Simulation summary

We ran PBEsol+SOC on NbWO4 [Cmmm] (+3.6% biaxial strain parallel to (001)) and found that its computed band gap is 0.00 eV.
We ran PBE on GeSi2O6 [C2] ([001] axis strained uniaxially by -2%) (remark: without LO-TO splitting) and found that its top optical phonon is 1081 cm-1.